DFT results

We ran r²SCAN on S for Si in plane 1 (site 1, with 2 Ti and 3 Si as neighbours) at a contact of amorphous Ti0.33Si0.67 on Si, sample 1 and found that its volume added by the dopant is 0.470 Å³, its energy left once the dopant is taken out is 0.00036 eV and its volume change left once the dopant is taken out, in size is 0.13 Å³.

We ran PET-MAD (a learned potential) on an atom of nitrogen moving along Si(III)–O–Si(IV) over the 115° Si–O–Si bridge (no. 1) at a rough interface between (001)-oriented silicon and SiO₂ at a strain of +0.4% and found that its energy change in the hop is -0.443 eV and its migration barrier is 0.554 eV.

We ran PET-MAD (a learned potential) on O hopping along Si⁴⁺-CH2(for O)-Ge(for Si⁴⁺) in amorphous SiO2, model B (across 1: Si-O-Si 114°) at -2.1% strain and found that its energy change in the hop is 1.02 eV and its migration barrier is 3.19 eV.

When the Ge diffusion hop via O-Sn-O, with Sn occupying the Si⁴⁺ site, at a +4.0%-strained SiO₂/Si(110) interface (model A, around site 1, ∠Si-O-Si = 125° and 138°) is calculated with r2SCAN (VASP, on a learned potential's structure, spin orbit: False), the energy change in the hop is 0.0129 eV and the migration barrier is 1.74 eV.

When the Al_Si defect at film site 3 of Si/a-Ti₀.₃₃Si₀.₆₇ interface sample 1 (coordination environment: 5 Ti, 2 Si) is calculated with r2SCAN (VASP, relaxed, force limit: 0.01), the segregation energy from the bulk is -1.15 eV, the shift of the electron barrier is -0.0196 eV and the volume added by the dopant is -0.369 Å³.

We ran PET-MAD (a learned potential, unrelaxed) on the Ga_Si defect at film site 5 of Si/a-Ti₀.₅₀Si₀.₅₀ interface sample 1 (coordination environment: 5 Ti, 3 Si) and found that its segregation energy from the bulk is 0.0828 eV.

We ran the mean of r2SCAN and BEEF-vdW on O₂ on Al(111) precovered with 1/2 ML O and found that its O2 dissociation barrier is 0.00 eV, its O2 dissociative adsorption energy is -10.1 eV and its work function before O2 arrives is 4.18 eV.

We ran PET-MAD (a learned potential) on the Ru grain boundary on (101̄4) with interstitial hole 1 occupied by S and found that its segregation energy per defect is -1.72 eV, its boundary energy is 0.553 J/m² and its excess volume is 0.551 Å.

When Ge hopping along Si⁰-Si³⁺-O at a Si(001)/SiO2 interface, model A (entry 37: Si-Si 2.33 Å, Si-O-Si 143°) is calculated with PET-MAD (a learned potential), the formation energy relative to the atom in crystalline Si is 3.60 eV and the energy change in the hop is 1.67 eV.

We ran HSE06 (our DFT code, free layers: 2, k points: 12, layers: 4) on O on Cu(111) under +6% strain and found that its O adsorption energy at 1/4 ML is -1.42 eV, its O adsorption energy from 1/4 to 1/2 ML is -0.262 eV, its O adsorption energy from 1/2 to 1 ML is 1.29 eV and its change in work function at 1/4 ML is 1.14 eV.

When sodium diffusion via Si⁰–Si²⁺–O at the +4.3% strained Si(001)/SiO₂ interface (model A, entry 11, d(Si–Si) = 2.33 Å, ∠Si–O–Si = 138°) is calculated with PET-MAD (a learned potential), the energy change in the hop is -1.42 eV and the migration barrier is 0.315 eV.

When Sb substituting for Si in plane 3 (site 1, 4 Si neighbors) at the a-Ti₀.₆₂Si₀.₃₈/Si interface, sample 2 is calculated with a tunnelling model on r2SCAN (VASP, relaxed), the log10 of the contact resistivity in Ω cm² is -9.45.

When the S dopant occupying Ge site 2 in plane 1 of an amorphous Ti₀.₅₀Ge₀.₅₀ contact to Ge (1 Ti and 3 Ge nearest neighbors, sample 3) is calculated with r2SCAN (VASP, relaxed), the segregation energy from the bulk is -1.64 eV, the shift of the electron barrier is -0.393 eV and the volume added by the dopant is -1.67 Å³.

When C hopping along NH(for O)-Si⁴⁺-O at a Si(001)/SiO2 interface, model B (around 30: Si-O-Si 153° and 157°) at +4.0% strain is calculated with PET-MAD (a learned potential), the formation energy relative to the atom in crystalline Si is 2.20 eV and the energy change in the hop is 1.62 eV.

When a (101̄5) grain boundary in Ru with a vacancy at the tight site in a 2-fold supercell is calculated with r²SCAN, the segregation energy per defect is -1.55 eV, the boundary energy is 2.18 J/m², the excess volume is 0.283 Å and the specific resistance is 0.7223 fΩ m².

When O migration along the O-Si⁴⁺-O path in a-SiO₂ in charge state -1 (model E, site 41, Si-O-Si angles 123° and 120°) is calculated with PET-MAD (a learned potential), the formation energy relative to the atom in crystalline Si and a host with the same charge is 3.97 eV and the energy change in the hop is 0.0857 eV.

When a Σ13(510) grain boundary in Cu with S in hole 1 and its tight atom taken out, in a 2-fold cell is calculated with PET-MAD (a learned potential, grain ang: 15, relaxed ang: 11), the segregation energy per defect is -0.775 eV and the excess volume is 0.456 Å.

We ran CCSD(T) at the basis limit on an isolated F₂(H₃C)Si–OSiF₃ molecule and found that its Si-O bond energy is 6.646 eV and its reaction energy with a CF radical is -1.008 eV.

When the Si₀.₅Ge₀.₅/amorphous Ti₀.₅₀(Si,Ge)0.50 interface (sample 9) with As in place of Si at site 2 of layer 4 (neighboring atoms: 1 Ge and 3 Si) is calculated with HSE06 with spin–orbit coupling, the segregation energy from the bulk is -0.298 eV and the shift of the electron barrier is -0.681 eV.

When CF2 exchanging with F3Si-OSiF3 is calculated with MP2 (PySCF), the barrier is 1.554 eV and the reaction energy is -0.241 eV.

We ran PET-MAD (a learned potential) on B diffusion via the O–Si⁴⁺–O path at the SiO₂/Si(111) interface (model A, around site 4, ∠Si–O–Si = 124° and 127°) and found that its formation energy relative to the atom in crystalline Si is 2.29 eV and its energy change in the hop is 0.368 eV.

When O on Fe(110) under +6% strain is calculated with BEEF-vdW (VASP), the O adsorption energy at 1/4 ML is -3.22 eV and the upright O vibration at 1/4 ML is 428 cm⁻¹.

We ran the mean of r2SCAN and BEEF-vdW on O/W(110) after exposure to 10 L of O₂ at 300 K and found that its adsorption energy of the last O atoms is -3.76 eV and its mean O adsorption energy is -3.97 eV.

When N diffusion via Si⁰–Al–O (substitutional Al on the Si²⁺ site) at the SiO₂/Si(111) interface (model A, entry 66, d(Si–Si) = 2.35 Å, ∠Si–O–Si = 148°) at strain ε = -1.2% is calculated with PET-MAD (a learned potential), the formation energy relative to the atom in crystalline Si is -2.85 eV and the energy change in the hop is 5.08 eV.